First-principles data

| Crystal | Symmetry | Functional | Result |
|---|---|---|---|
| BeCdSe2 | Pmn21 | r²SCAN | mean Bader basin volume V_Bader of Cd 20.9 Å^3; mean Bader basin volume V_Bader of Be 2.5 Å^3; mean Bader basin volume V_Bader of Se 32.8 Å^3 |
| TaZr2HfN4 | P2/m | r²SCAN | mean Bader basin volume V_Bader of Hf 10.7 Å^3; mean Bader basin volume V_Bader of Zr 11.5 Å^3; mean Bader basin volume V_Bader of Ta 11.5 Å^3; mean Bader basin volume V_Bader of N 11.8 Å^3 |
| ScInCrF6 | C2 | r2SCAN+U | mean Bader basin volume V_Bader of Sc 8.3 Å^3; mean Bader basin volume V_Bader of In 31.4 Å^3; mean Bader basin volume V_Bader of Cr 11.5 Å^3; mean Bader basin volume V_Bader of F 17.0 Å^3 |
| C14H13N3O7Zn | P-1 | r2SCAN+rVV10 | mean Bader basin volume V_Bader of N 10.9 Å^3; mean Bader basin volume V_Bader of H 5.2 Å^3; mean Bader basin volume V_Bader of Zn 9.6 Å^3; mean Bader basin volume V_Bader of C 9.2 Å^3; mean Bader basin volume V_Bader of O 16.5 Å^3 |
| GdNaCs2At6 | Fm-3m | r2SCAN+rVV10 | mean Bader basin volume V_Bader of Cs 46.1 Å^3; mean Bader basin volume V_Bader of Na 9.5 Å^3; mean Bader basin volume V_Bader of Gd 18.6 Å^3; mean Bader basin volume V_Bader of At 60.3 Å^3 |
| PZT 75/25 | Pm | r²SCAN | mean Bader basin volume V_Bader of Pb 21.1 Å^3; mean Bader basin volume V_Bader of Zr 10.1 Å^3; mean Bader basin volume V_Bader of Ti 7.2 Å^3; mean Bader basin volume V_Bader of O 13.5 Å^3 |
| Ni3Hf2Sc | P4/mmm | r²SCAN | mean Bader basin volume V_Bader of Sc 11.6 Å^3; mean Bader basin volume V_Bader of Hf 13.8 Å^3; mean Bader basin volume V_Bader of Ni 18.8 Å^3 |
| Pd2Ni7Fe3 | C2/m | r²SCAN | mean Bader basin volume V_Bader of Fe 10.5 Å^3; mean Bader basin volume V_Bader of Ni 11.4 Å^3; mean Bader basin volume V_Bader of Pd 14.8 Å^3 |
| Co6HfLaB4 | Pmmm | r²SCAN | mean Bader basin volume V_Bader of La 17.2 Å^3; mean Bader basin volume V_Bader of Hf 12.7 Å^3; mean Bader basin volume V_Bader of Co 11.0 Å^3; mean Bader basin volume V_Bader of B 8.4 Å^3 |
| CuMoTiHf | F-43m | r²SCAN | mean Bader basin volume V_Bader of Hf 14.7 Å^3; mean Bader basin volume V_Bader of Ti 10.9 Å^3; mean Bader basin volume V_Bader of Mo 22.5 Å^3; mean Bader basin volume V_Bader of Cu 16.6 Å^3 |
| KErN4H8 | C2/c | r²SCAN | mean Bader basin volume V_Bader of K 20.9 Å^3; mean Bader basin volume V_Bader of Er 13.7 Å^3; mean Bader basin volume V_Bader of N 18.7 Å^3; mean Bader basin volume V_Bader of H 5.1 Å^3 |
| Pd2Ni2TiZr2As4 | Pm | r²SCAN | mean Bader basin volume V_Bader of Zr 13.8 Å^3; mean Bader basin volume V_Bader of Ti 10.4 Å^3; mean Bader basin volume V_Bader of Ni 13.2 Å^3; mean Bader basin volume V_Bader of Pd 17.7 Å^3; mean Bader basin volume V_Bader of As 20.5 Å^3 |
| Rh3Cu3S8 | R-3m | r²SCAN | mean Bader basin volume V_Bader of Cu 12.5 Å^3; mean Bader basin volume V_Bader of Rh 13.6 Å^3; mean Bader basin volume V_Bader of S 19.6 Å^3 |
| AlCsH5As3O12 | Cc | r²SCAN | mean Bader basin volume V_Bader of Cs 36.5 Å^3; mean Bader basin volume V_Bader of Al 3.2 Å^3; mean Bader basin volume V_Bader of H 1.7 Å^3; mean Bader basin volume V_Bader of As 7.4 Å^3; mean Bader basin volume V_Bader of O 15.7 Å^3 |
| Al6ZnTi | P4/mmm | r²SCAN | mean Bader basin volume V_Bader of Ti 12.2 Å^3; mean Bader basin volume V_Bader of Zn 16.6 Å^3; mean Bader basin volume V_Bader of Al 16.3 Å^3 |
| IrCo3La2P4 | P-4m2 | r²SCAN | mean Bader basin volume V_Bader of La 18.7 Å^3; mean Bader basin volume V_Bader of Co 11.8 Å^3; mean Bader basin volume V_Bader of Ir 18.7 Å^3; mean Bader basin volume V_Bader of P 16.0 Å^3 |
| CoMnTaTi | P4mm | r²SCAN | mean Bader basin volume V_Bader of Ti 9.9 Å^3; mean Bader basin volume V_Bader of Ta 14.6 Å^3; mean Bader basin volume V_Bader of Mn 14.9 Å^3; mean Bader basin volume V_Bader of Co 15.5 Å^3 |
| inverse Heusler InNiMn2 | - | r²SCAN | mean Bader basin volume V_Bader of Mn 13.3 Å^3; mean Bader basin volume V_Bader of Ni 14.9 Å^3; mean Bader basin volume V_Bader of In 18.0 Å^3 |
| Ga8Zn2Mg | C2/m | r²SCAN | mean Bader basin volume V_Bader of Mg 6.5 Å^3; mean Bader basin volume V_Bader of Zn 15.2 Å^3; mean Bader basin volume V_Bader of Ga 19.2 Å^3 |
| C11H11NO3 | P-1 | r2SCAN+rVV10 | mean Bader basin volume V_Bader of C 8.9 Å^3; mean Bader basin volume V_Bader of H 6.3 Å^3; mean Bader basin volume V_Bader of O 17.1 Å^3; mean Bader basin volume V_Bader of N 13.3 Å^3 |
| Ga2Sr3Si | Pnma | r²SCAN | mean Bader basin volume V_Bader of Sr 23.4 Å^3; mean Bader basin volume V_Bader of Ga 40.8 Å^3; mean Bader basin volume V_Bader of Si 30.9 Å^3 |
| Pt4ZrMg3 | Pmma | r²SCAN | mean Bader basin volume V_Bader of Mg 5.3 Å^3; mean Bader basin volume V_Bader of Zr 12.5 Å^3; mean Bader basin volume V_Bader of Pt 25.7 Å^3 |
| RuNb11 | Immm | r²SCAN | mean Bader basin volume V_Bader of Nb 17.3 Å^3; mean Bader basin volume V_Bader of Ru 20.8 Å^3 |
| Fr2ZrS3 | Cmcm | r2SCAN+rVV10 | mean Bader basin volume V_Bader of Fr 43.1 Å^3; mean Bader basin volume V_Bader of Zr 13.8 Å^3; mean Bader basin volume V_Bader of S 35.5 Å^3 |
| W2Nd2O9 | P21/c | r²SCAN | mean Bader basin volume V_Bader of Nd 16.0 Å^3; mean Bader basin volume V_Bader of W 8.9 Å^3; mean Bader basin volume V_Bader of O 13.1 Å^3 |
| LaCaSeS | R3m | r2SCAN+rVV10 | mean Bader basin volume V_Bader of Ca 13.6 Å^3; mean Bader basin volume V_Bader of La 23.0 Å^3; mean Bader basin volume V_Bader of Se 34.3 Å^3; mean Bader basin volume V_Bader of S 30.8 Å^3 |
| Pt2NiCa | R-3m | r²SCAN | mean Bader basin volume V_Bader of Ca 12.7 Å^3; mean Bader basin volume V_Bader of Ni 12.8 Å^3; mean Bader basin volume V_Bader of Pt 21.3 Å^3 |
| FeN2F2 | C2/m | r2SCAN+rVV10 | mean Bader basin volume V_Bader of Fe 11.0 Å^3; mean Bader basin volume V_Bader of N 16.1 Å^3; mean Bader basin volume V_Bader of F 13.7 Å^3 |
| PtLa6Se3S2 | C2/m | r2SCAN+rVV10 | mean Bader basin volume V_Bader of La 22.8 Å^3; mean Bader basin volume V_Bader of Pt 34.6 Å^3; mean Bader basin volume V_Bader of Se 32.6 Å^3; mean Bader basin volume V_Bader of S 28.5 Å^3 |
| InScCa2O | P4/mmm | r²SCAN | mean Bader basin volume V_Bader of Ca 13.8 Å^3; mean Bader basin volume V_Bader of Sc 14.9 Å^3; mean Bader basin volume V_Bader of In 46.6 Å^3; mean Bader basin volume V_Bader of O 14.8 Å^3 |
| Cu2AgTeS | P21/m | r²SCAN | mean Bader basin volume V_Bader of Ag 18.6 Å^3; mean Bader basin volume V_Bader of Cu 12.6 Å^3; mean Bader basin volume V_Bader of Te 30.7 Å^3; mean Bader basin volume V_Bader of S 21.2 Å^3 |
| CaPtGa | Pnma | r²SCAN | mean Bader basin volume V_Bader of Ca 13.2 Å^3; mean Bader basin volume V_Bader of Pt 29.1 Å^3; mean Bader basin volume V_Bader of Ga 17.1 Å^3 |